{"compound": "4H-Ag", "space_group": "P6₃/mmc", "system": "Bi substitutional (site 1 of 2), on 1 of 48 sublattice sites", "method": "v2-sregTM", "electronic density of states near the Fermi level (within about 0.4 eV) [states/eV per atom]": 0.272}
{"compound": "TaCo7", "space_group": "Fm-3m", "system": "neutral Ta vacancy, 32-atom cell", "method": "DFT (r2SCAN)", "electronic density of states near the Fermi level (within about 0.4 eV) [states/eV per atom]": 0.760, "spin polarization ratio near the Fermi energy [%]": -66.87, "net spin magnetisation per cell [Bohr magnetons]": 43.13, "largest on-site spin moment [Bohr magnetons]": 2.074}
{"compound": "MnPd5Ga", "space_group": "P4/mmm", "system": "Ag substituting for Pd (12-fold site), 1 in 20", "method": "DFT-LDA", "electronic density of states near the Fermi level (within about 0.4 eV) [states/eV per atom]": 0.678, "spin polarization ratio near the Fermi energy [%]": 14.60, "net spin magnetisation per cell [Bohr magnetons]": 15.6, "largest on-site spin moment [Bohr magnetons]": 3.631}
{"compound": "NiPd₂Sc₃Sn₃", "space_group": "P6̄2m", "method": "DFT (r2SCAN)", "electronic density of states near the Fermi level (within about 0.4 eV) [states/eV per atom]": 0.347}